1. tetragonal Al4Ni2PtIr (#107): HSE06 (remark: doubtful: it includes the strain energy of another functional's geometry) ΔE_f -0.91 eV/atom
2. orthorhombic CoNb (#62), (010) surface, 5.9 Å thick film: r2SCAN density of states within about 0.2 eV of the Fermi energy 0.998 states/eV per atom
3. orthorhombic Zn4Mg3O7 (#44), La substituting for Mg (La_{Mg}) (site 2 of 2), 1/6 substitution: r2SCAN length of lattice vector a 3.304 Å, length of lattice vector b 23.17 Å, length of lattice vector c 4.563 Å, average bond length at the dopant site (4 nearest neighbors) 2.283 Å, relative variation of the volume per atom 5.681 %
4. tetragonal CuAg2AsSe4 (#82), P substituting for As (P_{As}), 1/5 substitution: HISS (remark: doubtful) theoretical largest energy gap near the Fermi level 1.297 eV
5. Ba2ZnO3 (C2/c), Ru substituting for Zn, 1 in 4: PBEsol (remark: doubtful: a missing or small moment may come from starting with too little spin, or none) cell spin magnetic moment 2 Bohr magnetons, maximum atom-resolved spin moment 1.083 Bohr magnetons
6. 9R Li (R-3m): r2SCAN density of states within about 0.2 eV of the Fermi energy 0.455 states/eV per atom, mean Fermi velocity ⟨v_F⟩ 8.376 10⁵ m/s
7. orthorhombic SnCa2S4 (#55), neutral S monovacancy (V_{S}) (next to 4 Ca and 1 Sn), 28-atom supercell: HSE06 theoretical largest energy gap near the Fermi level 0.922 eV, theoretical HOMO-LUMO energy gap ΔE_HL 0.922 eV [experiment: undoped SnCa2S4 (orthorhombic): band gap = 2.32 eV]
8. monoclinic Pb3BiRu2 (#12): PBEsol V/N 24.4 Å3/atom
9. FeSi2 (P4/mmm), Ti substituting for Si, 1 in 16: HSE06 substitution energy 0.25 eV
10. tetragonal ZrScGe (#129): PBEsol ΔE_f -0.73 eV/atom
11. tetragonal TiCu2Rb2S4 (#132), In substituting for Ti (In_{Ti}), 1/4 substitution: r2SCAN (remark: doubtful) cell spin magnetic moment 0.985 Bohr magnetons
12. Ba3ZrTi2O9 (P-3m1), neutral F interstitial, 30-atom cell: r2SCAN largest atomic shift in the host crystal 0.275 Å
13. monoclinic Bi2CoHf4 (#15), Ru substituting for Co (Ru_{Co}), 1/4 substitution: SG4 density of states within about 0.4 eV of the Fermi energy 0.773 states/eV per atom
14. niobium trisulfide-I (#2), Ti substituting for Nb (Ti_{Nb}) (site 2 of 2), 1/8 substitution: MACE-MPA-0+D3(BJ) (machine-learned potential) (remark: doubtful) substitution energy -0.94 eV
15. monoclinic strontium orthogermanate (#14), Au substituting for Ge (Au_{Ge}), 1/4 substitution: r2SCAN cell spin magnetic moment 1 Bohr magnetons, maximum atom-resolved spin moment 0.321 Bohr magnetons
16. hexagonal InZr4GeN2 (#187), neutral N interstitial (N_{i}), 32-atom cell, chemical potentials of the pure elements: r2SCAN+SOC energy of formation 0.17 eV